* dissociation of adsorbed Ru(C₂H₅) into adsorbed Ru(CH₃CH) and H on Ru(0001): harmonic transition-state theory on rev-vdW-DF2 (remark: this method missed its lab check on barriers) log10 of the forward rate constant in s⁻¹ (200 °C) 9.3, log10 of the forward rate constant in s⁻¹ (300 °C) 9.9, log10 of the forward rate constant in s⁻¹ (400 °C) 10.3, log10 of the backward rate constant in s⁻¹ (300 °C, per site at unit coverages) 7.9
* the reaction Mo(OH)* → Mo* + OH* on Mo(321): harmonic transition-state theory on r2SCAN+rVV10//rev-vdW-DF2 (remark: the same calculation in rev-vdW-DF2 missed its lab check on barriers) log10 of the forward rate constant in s⁻¹ (200 °C) 7.6, log10 of the forward rate constant in s⁻¹ (300 °C) 8.6, log10 of the forward rate constant in s⁻¹ (400 °C) 9.2, log10 of the backward rate constant in s⁻¹ (300 °C, per site at unit coverages) 6.6
* the reaction CH3CHC* → CH2CHC* + H* on Ir(111): harmonic transition-state theory on r2SCAN+rVV10//rev-vdW-DF2 (remark: the same calculation in rev-vdW-DF2 missed its lab check on barriers) log10 of the forward rate constant in s⁻¹ (200 °C) 5.9, log10 of the forward rate constant in s⁻¹ (300 °C) 7.1, log10 of the forward rate constant in s⁻¹ (400 °C) 7.9, log10 of the backward rate constant in s⁻¹ (300 °C, per site at unit coverages) 6.5
* dissociation of adsorbed CH₂C(O)O into adsorbed CHC(O)O and H on Rh(111): harmonic transition-state theory on RPBE//rev-vdW-DF2 log10 of the forward rate constant in s⁻¹ (200 °C) 8.0, log10 of the forward rate constant in s⁻¹ (300 °C) 9.0, log10 of the forward rate constant in s⁻¹ (400 °C) 9.7, log10 of the backward rate constant in s⁻¹ (300 °C, per site at unit coverages) 8.2
* Ta(NH)Cl* dissociation to Ta(NH)* + Cl* over ε-TaN(10-11) with N termination: harmonic transition-state theory on r2SCAN+rVV10//rev-vdW-DF2 (remark: the same calculation in rev-vdW-DF2 missed its lab check on barriers) log10 of the forward rate constant in s⁻¹ (200 °C) 5.3, log10 of the forward rate constant in s⁻¹ (300 °C) 6.5, log10 of the forward rate constant in s⁻¹ (400 °C) 7.4, log10 of the backward rate constant in s⁻¹ (300 °C, per site at unit coverages) 9.5
* Ti(NH₃)F₃(ads) → Ti(NH₃)F₂(ads) + F(ads) on TiN(100) with mixed N/Ti termination: harmonic transition-state theory on RPBE//rev-vdW-DF2 log10 of the forward rate constant in s⁻¹ (200 °C) 2.2, log10 of the forward rate constant in s⁻¹ (300 °C) 3.9, log10 of the forward rate constant in s⁻¹ (400 °C) 5.2, log10 of the backward rate constant in s⁻¹ (300 °C, per site at unit coverages) 7.3
* splitting of chemisorbed HCO into adsorbed CH and an oxygen adatom on Si-terminated C54-type TiSi₂(111): harmonic transition-state theory on rev-vdW-DF2 (remark: this method missed its lab check on barriers; the surface itself rearranges; no saddle, as the path falls straight to the products) log10 of the forward rate constant in s⁻¹ (200 °C) 8.9, log10 of the forward rate constant in s⁻¹ (300 °C) 9.6, log10 of the forward rate constant in s⁻¹ (400 °C) 10.1, log10 of the backward rate constant in s⁻¹ (300 °C, per site at unit coverages) -2.6
* reaction Al(C2H5)(Cp)* → Al(Cp)* + C2H5* on Al-terminated γ-TiAl(110): harmonic transition-state theory on rev-vdW-DF2 (remark: this method missed its lab check on barriers; the saddle has no imaginary mode on a rigid slab) log10 of the forward rate constant in s⁻¹ (200 °C) 12.2, log10 of the forward rate constant in s⁻¹ (300 °C) 12.3, log10 of the forward rate constant in s⁻¹ (400 °C) 12.3, log10 of the backward rate constant in s⁻¹ (300 °C, per site at unit coverages) 11.3
* CCCC(C)O* → CCCCC* + O* on the Al-terminated θ-CuAl₂(001) surface: harmonic transition-state theory on RPBE//rev-vdW-DF2 (remark: the surface itself rearranges) log10 of the forward rate constant in s⁻¹ (200 °C) 5.5, log10 of the forward rate constant in s⁻¹ (300 °C) 6.9, log10 of the forward rate constant in s⁻¹ (400 °C) 7.8, log10 of the backward rate constant in s⁻¹ (300 °C, per site at unit coverages) -6.5